DFT results

ordered GaTe0.5Se0.5, Ga-site Cd (Cd_Ga) (next to 1 Ga and 3 Te) in a sheet, 25% Cd by DFT-PBEsol (remark: doubtful) -> work function 5.59 eV
Ti2TaGe3 (#13) by LAK -> volume 17.4 Å³ per atom
Na5C3N6 (#229), C-site P (P_C), 1 in 6 by optB86b-vdW (remark: doubtful) -> density of states within about 0.4 eV of the Fermi level 0.217 states/eV per atom
TiHfCN (#166), (11-20)-oriented surface, 7.8 Å film by DFT-PBEsol -> surface energy 3.35 J/m²